formula & symmetry & case & theory & remark & M_tot per cell [Bohr magnetons] & largest local spin magnetic moment μ_spin [Bohr magnetons] \\
\hline
half-Heusler IrNbGe & - & neutral point defect V_Nb, calculated in a cell of 24 atoms & HSE06 hybrid DFT & doubtful & 0.250 & 0.049 \\
Sr2ZnTeO6 & C2/m & Ag substituting for Zn, 1 in 4 & AM05 & - & 0.999 & 0.411 \\
monoclinic Cs₄HClBr₂ & P2/m & point defect S_Br (site 2 of 2), substitution level 1/8 & r2SCAN+D4 & - & 1 & 0.823 \\
rhombohedral YNa₂KI₆ & R3 & neutral point defect Hᵢ, calculated in a cell of 30 atoms & r2SCAN meta-GGA & - & 1 & 0.221 \\